[LAK on r2SCAN geometries] InGaZnO4 in the R3m structure with 11.1% Zr occupancy of the In positions (dopant density 1.4×10²¹ cm⁻³), crystal with separate Ga and Zn layers, neutral dopants in a periodic supercell, undoped r2SCAN lattice parameters, without SOC (remark: not checked against measurements): free-electron density normalized to the dopant density (n/N_dop) = 1
[HSE06 on r2SCAN geometries] InGaZnO4 (R3m) with Zr on 11.1% of the Zn sites (1.4×10²¹ cm⁻³), crystal with Ga and Zn in separate layers, periodic array of neutral dopants, at the undoped r2SCAN lattice, no spin-orbit coupling (remark: not checked against measurements): free-electron density normalized to the dopant density (n/N_dop) = 2, computed undoped host band gap = 2.995 eV